{"compound": "monoclinic As2Se3", "space_group": "P21/c", "system": "interstitial Zn", "method": "DD-RSH-CAM", "remark": "a further charge may be stable; a lower state may be missing; this method missed its lab check", "maximum stable charge state, q_max [e]": 2, "lowest stable charge state q [e]": 0.00}
{"compound": "Ge(OSiH3)2(SiH3)-SiH3 + HF2⁻(aq) (Ge–Si cleavage, cluster model of SiGe under native oxide)", "system": "3 further explicit waters, etchant at 1 mol/L, associative path", "method": "ωB97M-V/C-PCM//B3LYP-D4", "remark": "this method missed its lab check; the change with temperature is unreliable; rough, as its top isn't a saddle; ωB97M-V's barriers for Ge and SiGe are far above those from measured etch rates", "log10 k (Eyring, per bond, k in s⁻¹, 80 °C, 1 M etchant)": -10.6}
{"compound": "aluminum and fluorine co-doped monoclinic Hf0.5Zr0.5O2 (P21/c) with cation-site and anion-site dopant fractions of 3.12% and 1.56% respectively", "system": "stress-free, one quasi-random Zr16Hf15AlO63F cell", "method": "DFT (PBEsol)", "remark": "not checked against measurements", "ε∞ (mean)": 5.05}
{"compound": "amorphous phase of In-Ga-Zn-O with 1:3:6 cation stoichiometry", "system": "Zn atom (bonded to 4 O; 2.51 Å from the defect) at interstitial H (charge -1; as a hydroxyl; nearest metals Zn at 2.5 Å, Zn at 2.6 Å, In at 2.7 Å, Ga at 3.0 Å and Zn at 3.0 Å)", "method": "HSE06 on r2SCAN geometries", "remark": "such values missed their lab check; a learned potential made the glass; it may ionize in a larger cell; metals trap two of the electrons, and in HSE06 such forms are almost never as stable as charge +1; includes a lasting rearrangement of the glass", "electric quadrupole interaction constant C_Q(⁶⁷Zn) [MHz]": 26.9}
{"compound": "HBr adsorbed on bare InP(110)", "system": "coverage 0.68 per nm², intact", "method": "r2SCAN+rVV10", "remark": "at best metastable, as a reacted form is lower in r2SCAN+rVV10", "adsorbate net charge from Bader analysis [e]": 0.03, "vacuum level shift ΔE_vac due to adsorption [eV]": -0.31}
{"compound": "orthorhombic Sc9Ni5Ge8", "space_group": "Immm, no. 71", "system": "r2SCAN structure, axes a < b < c", "method": "LAK + Boltzmann transport with a constant mean free path", "remark": "the same calculation in r2SCAN missed its lab check; may not be converged; so anisotropic that a polycrystal's value can lie far from the mean", "effective carrier density derived from the magnitude of the averaged Hall coefficient at 295 K [×10²² cm⁻³]": 2.11, "μ_Hall/ℓ (T = 295 K, MFP ℓ in nm) [cm²/(V s)]": 1.12}
{"compound": "unsupported 8-cation-layer Hf0.5Zr0.5O2 (-101) slab cleaved from the monoclinic P21/c phase", "system": "Hf and Zr in alternate planes, with 1 × (O added as a peroxide) on each face per 35 Å² cell", "method": "r2SCAN+rVV10", "remark": "not checked against measurements", "average Bader charge on the cations of cation plane 7, counting from the surface of higher vacuum energy [e]": 2.66, "average Bader charge on the cations of cation plane 8, counting from the surface of higher vacuum energy [e]": 2.59}
{"compound": "a-Ga-Zn-O (cation ratio Ga:Zn = 1:5)", "system": "Ga atom (bonded to 4 O; 3.81 Å from the defect) at interstitial H (charge -1; as a hydroxyl; nearest metals Zn at 2.5 Å, Zn at 2.5 Å, Zn at 2.6 Å, Zn at 2.6 Å and Zn at 3.1 Å)", "method": "LAK on r2SCAN geometries", "remark": "such values missed their lab check; a learned potential made the glass; metals trap two of the electrons, and in HSE06 such forms are almost never as stable as charge +1; includes a lasting rearrangement of the glass", "quadrupole interaction constant C_Q of the ⁷¹Ga nucleus [MHz]": 12.8}